| formula | space group | theory | calculated band gap [eV] |
|---|---|---|---|
| Pb15CoS48 | Cm | HSE06 | 0.90 |
| Cu4 Mn1 Se4 | No. 121 | HSE06 | 0.00 |